With r2SCAN meta-GGA, we obtain for Nb5Co4Ge [C2/m] a calculated density of 8.88 g cm⁻³, an E_compound − E_competing phases of 75 meV atom⁻¹, a cohesive energy of 5.66 eV/atom and an electronic density of states at the Fermi level N(E_F) of 0.80 per eV per atom.
Calculations on AuGaSiF6 [P-1] with r2SCAN meta-GGA yield a calculated density of 5.33 g cm⁻³, an E_compound − E_competing phases of 165 meV atom⁻¹ and a cohesive energy of 4.39 eV/atom.
With r2SCAN+U, we obtain for Mo4O3(PO4)2 [P-1] a calculated density of 5.11 g cm⁻³ and an E_compound − E_competing phases of 65 meV atom⁻¹.
Calculations on MgAl2Se4 [C2/m] with r2SCAN meta-GGA yield a calculated density of 4.36 g cm⁻³ and a cohesive energy of 3.79 eV/atom.
Calculations on Ga5Si [P-1] with r2SCAN meta-GGA yield a calculated density of 5.34 g cm⁻³, an E_compound − E_competing phases of 29 meV atom⁻¹, a cohesive energy of 3.12 eV/atom and an electronic density of states at the Fermi level N(E_F) of 0.14 per eV per atom.
Calculations on Fe2ZrS7 [Pmn21] with r2SCAN+rVV10 yield a calculated density of 3.82 g cm⁻³, an E_compound − E_competing phases of 212 meV atom⁻¹ and a cohesive energy of 4.44 eV/atom.
Calculations on ordered Mg0.6Cd0.4O [P21/m] with r2SCAN meta-GGA yield a calculated density of 5.71 g cm⁻³, an E_compound − E_competing phases of 59 meV atom⁻¹ and a cohesive energy of 4.37 eV/atom.
Calculations on CaAg4MgO4 [P21] with r2SCAN meta-GGA yield a calculated density of 5.94 g cm⁻³, an E_compound − E_competing phases of 49 meV atom⁻¹ and a cohesive energy of 3.95 eV/atom.
Calculations on Ni2Be3B [P63/mmc] with r2SCAN meta-GGA yield a calculated density of 5.52 g cm⁻³, an E_compound − E_competing phases of 50 meV atom⁻¹, a cohesive energy of 4.78 eV/atom and an electronic density of states at the Fermi level N(E_F) of 0.30 per eV per atom.
With r2SCAN+rVV10, we obtain for OsSb2O7 [Cc] a calculated density of 7.82 g cm⁻³, an E_compound − E_competing phases of 30 meV atom⁻¹, a cohesive energy of 4.77 eV/atom and an electronic density of states at the Fermi level N(E_F) of 0.08 per eV per atom.
With r2SCAN meta-GGA, we obtain for Sc6Mn3Ni6RuGa2 [C2/m] a calculated density of 6.39 g cm⁻³, an E_compound − E_competing phases of 48 meV atom⁻¹, a cohesive energy of 4.56 eV/atom and an electronic density of states at the Fermi level N(E_F) of 0.65 per eV per atom.
With r2SCAN+rVV10, we obtain for paratellurite (TeO2) a calculated density of 6.06 g cm⁻³, an E_compound − E_competing phases of -64 meV atom⁻¹ and a cohesive energy of 3.85 eV/atom. When it is measured, the density is 5990 kg/m³ (tetragonal 422) and the cohesive energy is 3.57 eV per atom (heats of formation).
Calculations on PtGaTaTe5 [P31m] with r2SCAN+rVV10 yield a calculated density of 8.17 g cm⁻³, an E_compound − E_competing phases of 52 meV atom⁻¹, a cohesive energy of 4.13 eV/atom and an electronic density of states at the Fermi level N(E_F) of 0.17 per eV per atom.
With r2SCAN meta-GGA, we obtain for Ag2Zn3O4 [Cc] a calculated density of 6.70 g cm⁻³, an E_compound − E_competing phases of 22 meV atom⁻¹ and a cohesive energy of 3.51 eV/atom.
Calculations on Al2VO4 [Imma] with r2SCAN+U yield a calculated density of 4.17 g cm⁻³ and an E_compound − E_competing phases of 60 meV atom⁻¹.
Calculations on spinel CoRh2O4 with r2SCAN+U yield a calculated density of 7.04 g cm⁻³ and an E_compound − E_competing phases of -44 meV atom⁻¹.
Calculations on TiCoB4 [Cmmm] with r2SCAN meta-GGA yield a calculated density of 5.17 g cm⁻³, an E_compound − E_competing phases of 127 meV atom⁻¹, a cohesive energy of 6.22 eV/atom and an electronic density of states at the Fermi level N(E_F) of 0.44 per eV per atom.
Calculations on Mg3MnFe4Mo4O16 [C2/m] with r2SCAN+U yield a calculated density of 5.20 g cm⁻³ and an E_compound − E_competing phases of 8 meV atom⁻¹.
Calculations on GdZn3O4 [P21/m] with r2SCAN meta-GGA yield a calculated density of 6.60 g cm⁻³, an E_compound − E_competing phases of 79 meV atom⁻¹, a cohesive energy of 4.58 eV/atom and an electronic density of states at the Fermi level N(E_F) of 0.02 per eV per atom.
Calculations on Mn3SiBi2 [P-1] with r2SCAN+rVV10 yield a calculated density of 8.41 g cm⁻³, an E_compound − E_competing phases of 84 meV atom⁻¹, a cohesive energy of 3.51 eV/atom and an electronic density of states at the Fermi level N(E_F) of 0.46 per eV per atom.
With r2SCAN meta-GGA, we obtain for Eu3Dy2Si3 [P63/mcm] a calculated density of 6.67 g cm⁻³, an E_compound − E_competing phases of 56 meV atom⁻¹ and an electronic density of states at the Fermi level N(E_F) of 0.72 per eV per atom.
With r2SCAN+rVV10, we obtain for Mg2Ga2PN5 [Cmc21] a calculated density of 4.33 g cm⁻³, an E_compound − E_competing phases of 65 meV atom⁻¹ and a cohesive energy of 4.65 eV/atom.
Calculations on HfRu5Cu2 [Pbcm] with r2SCAN meta-GGA yield a calculated density of 12.06 g cm⁻³, an E_compound − E_competing phases of 94 meV atom⁻¹, a cohesive energy of 5.83 eV/atom and an electronic density of states at the Fermi level N(E_F) of 0.58 per eV per atom.
With r2SCAN+rVV10, we obtain for CoGeS4 [P1] a calculated density of 3.79 g cm⁻³, an E_compound − E_competing phases of 132 meV atom⁻¹ and a cohesive energy of 3.88 eV/atom.
With r2SCAN meta-GGA, we obtain for Al2SiO5 [C2/m] a calculated density of 3.69 g cm⁻³, an E_compound − E_competing phases of 209 meV atom⁻¹ and a cohesive energy of 6.25 eV/atom. As measured, Al2SiO5 (β) has a density of 3.25 g/cm³.
With r2SCAN meta-GGA, we obtain for Mo3TcN4 [P63mc] a calculated density of 9.21 g cm⁻³, an E_compound − E_competing phases of 116 meV atom⁻¹, a cohesive energy of 5.70 eV/atom and an electronic density of states at the Fermi level N(E_F) of 0.33 per eV per atom.
With r2SCAN+rVV10, we obtain for PbGeTe2 [R3m] a calculated density of 7.29 g cm⁻³, an E_compound − E_competing phases of 47 meV atom⁻¹ and a cohesive energy of 3.27 eV/atom.
With r2SCAN meta-GGA, we obtain for CoNi5 [P-62m] a calculated density of 9.25 g cm⁻³, an E_compound − E_competing phases of 35 meV atom⁻¹, a cohesive energy of 4.64 eV/atom and an electronic density of states at the Fermi level N(E_F) of 1.21 per eV per atom.
Calculations on MgCoS2 [R3m] with r2SCAN+rVV10 yield a calculated density of 3.02 g cm⁻³, an E_compound − E_competing phases of 94 meV atom⁻¹ and a cohesive energy of 4.24 eV/atom.
Calculations on In2SbSe5 [C2/m] with r2SCAN meta-GGA yield a calculated density of 5.77 g cm⁻³, an E_compound − E_competing phases of 22 meV atom⁻¹ and a cohesive energy of 3.00 eV/atom.
Calculations on CaPd5C3 [P21/c] with r2SCAN meta-GGA yield a calculated density of 7.91 g cm⁻³, an E_compound − E_competing phases of 95 meV atom⁻¹, a cohesive energy of 5.21 eV/atom and an electronic density of states at the Fermi level N(E_F) of 0.65 per eV per atom.
With r2SCAN+U, we obtain for HfTi3O5 [Cm] a calculated density of 6.51 g cm⁻³ and an E_compound − E_competing phases of 128 meV atom⁻¹.